Computed values

crystal  symmetry  system  functional  remark  result
SrRhSi  P4/nmm  -  DFT-HSE06  -  K0 42 GPa
rhombohedral SrBi2S4 (strontium bismuth sulfide)  R-3m  -  M05  -  calculated minimum direct band gap 2.843 eV
tetragonal ZrVGe (zirconium vanadium germanide)  I4/mmm  -  DFT-PBEsol  -  average volume per atom 16 A^3/atom
monoclinic S3Sb2  P2_1/c  -1.6% isotropic strain within the (010) plane  r²SCAN+D3(BJ)  without LO-TO splitting  highest Γ-point phonon frequency 352 cm^-1
trigonal CsHKSb  P3m1  -  DFT (LDA)  -  average volume per atom 33 A^3/atom
Sr2RuAlO6  Fm-3m  +1% biaxial strain in the (001) plane  DFT (LDA)  not the ground state  density of electronic states g(E) within roughly 0.2 eV on either side of the Fermi level 0.493 states/eV per atom; DOS spin polarization near EF -2.12 %; highest spin moment of any atom 1.056 μB
tetragonal intermetallic FeIr2Rh  I-4m2  P = 4 GPa  rev-vdW-DF2  -  average volume per atom 13 A^3/atom
hexagonal AlC2STi4  P-6m2  -  MACE-MPA-0 (machine-learned potential)  -  Hill shear modulus 108.1 GPa; Young's modulus (Voigt–Reuss–Hill average) 263.6 GPa; C11 309.8 GPa; C12 89.17 GPa; C13 86.06 GPa; C33 268.1 GPa